First-principles data

When Pb₂Mg₂STe₂Se (Amm2, No. 38) is calculated with r²SCAN (remark: doubtful: the gap is so narrow that the bands may be inverted), the m_e* is 0.18 m0.

We ran HLE16 on BaBeAsH (P3m1, No. 156) and found that its m_e* is 0.83 m0.

When CaGeF6 (R-3m) is calculated with r²SCAN, the m_e* is 0.58 m0.

We ran r²SCAN on Na3LiBe2S4 (Cm) (remark: doubtful) and found that its m_e* is 0.39 m0.

We ran r²SCAN on LiCaCoH₆ (F-43m, No. 216) and found that its m_e* is 0.70 m0.

We ran rev-vdW-DF2 on RbTlAu2I4 (I222) (remark: doubtful) and found that its m_e* is 1.27 m0.

When Rb₅NaS₂Te (P4/mmm, No. 123) is calculated with TM, the m_e* is 0.39 m0.

When ordered Cs₀.₅Rb₁.₅Se (P-4m2, No. 115) is calculated with PBEsol, the m_e* is 0.31 m0.

When Cs₂TlInBr₄ (P2/m, No. 10) is calculated with PBEsol, the m_e* is 0.44 m0.

When RbNaMg₂Bi₂ (P4mm, No. 99) is calculated with TPSS (remark: doubtful: the gap is so narrow that the bands may be inverted), the m_e* is 0.05 m0.

We ran PBEsol on Sr₂HgO₃ (R-3m, No. 166) (remark: doubtful: two programs disagree under PBEsol) and found that its m_e* is 0.90 m0.

When HgPSeS2 (C2/m) is calculated with LMBJ, the m_e* is 0.30 m0.

When Ga₄BNP₄ (R3m, No. 160) is calculated with HISS, the m_e* is 0.23 m0.

When RbAu2PTe4 (I222) is calculated with HISS+SOC, the m_e* is 0.69 m0.

We ran HSE06 on SnAs2Se4 (R-3m) and found that its m_e* is 0.15 m0.

When Cd₂YPO₆ (R-3, No. 148) is calculated with r²SCAN, the m_e* is 0.34 m0.

When AgAuCuVTe₄ (P222, No. 16) is calculated with HISS (remark: doubtful: the k-points may have missed a band edge, or a crossing of bands), the m_e* is 1.20 m0.

We ran HSEsol+SOC on BeGePAs (Cc, No. 9) and found that its m_e* is 0.32 m0.

We ran r²SCAN on In₅GaNP₄As (R3, No. 146) and found that its m_e* is 0.05 m0.

When K₄HCl₂Br (P2/m, No. 10) is calculated with PBEsol (remark: doubtful), the m_e* is 0.91 m0.

We ran r²SCAN on CaAgSbO4 (I-4) and found that its m_e* is 0.49 m0.

When Ba2AuInO4 (P4/mmm) is calculated with PBEsol, the m_e* is 0.28 m0.

We ran LDA on InAlS3 (Cmc21) and found that its m_e* is 0.27 m0.

We ran rVV10 on HfSeH₂ (R-3m, No. 166) and found that its m_e* is 0.47 m0.

When Sr6S5Se (C2/m) is calculated with r²SCAN (remark: doubtful), the m_e* is 0.41 m0.

When GaAl₄BP₆ (Cm, No. 8) is calculated with PBEsol+D3(BJ), the m_e* is 0.36 m0.

We ran r2SCAN+D4 on ordered ZnSe₀.₅Te₀.₅ (I-42d, No. 122) and found that its m_e* is 0.12 m0.

We ran r²SCAN on Cs₂NaAsBr₂Cl₄ (I4/mmm, No. 139) and found that its m_e* is 0.54 m0.

When Sr2Ca4Te3Se3 (C2/m) is calculated with WC (remark: doubtful), the m_e* is 0.37 m0.

When Mg₂SiGePSb₃ (P1, No. 1) is calculated with PBEsol, the m_e* is 0.36 m0.

When CdZn3O4 (R-3m) is calculated with PBEsol (remark: doubtful: the gap is so narrow that the bands may be inverted), the m_e* is 0.16 m0.

When La2B2O4SeS (Cm) is calculated with LDA (remark: doubtful), the m_e* is 5.06 m0.